First-principles data

Crystal & Space group & Case & Functional & Electron affinity [eV] \\
\hline
As₄Ba₄Hf(110) surface & P4₂/nmc, no. 137 & 2 Ba termination above 2 As, from the bulk band edges & DFT-HSE06 & 1.91 \\
Cd₄MgS₅(110) surface & I-4, no. 82 & half a layer of S termination above Cd, S and Cd, from the bulk band edges & r²SCAN+rVV10 & 5.01 \\
AlMoO₇V(010) surface & Pnma, no. 62 & 2 O termination above AlVMoO₃, from the bulk band edges & DFT-r2SCAN & 6.25 \\
LaO₃Y(010) surface & Imma, no. 74 & half a layer of LaO termination above O, from the bulk band edges & DFT-HSE06 & -1.05 \\
G-La₂O₇Si₂(10-2) surface & - & La termination above 2 O, from the bulk band edges & DFT-HSE06 & -1.08 \\
double perovskite Ba₂CaO₆Te(110) surface & - & 2 O termination above Ba₂CaTeO₂, from the bulk band edges & DFT-HSE06 & 1.54 \\
K2Na(NH2)3 & P42/m & (100) surface, ending in half a plane of K over 2 H, from the bulk band edges & DFT-r2SCAN & 0.26 \\
Ti3V2O9 & C2/c & (100) surface, ending in O over Ti, from the bulk band edges & r²SCAN+U & 4.70 \\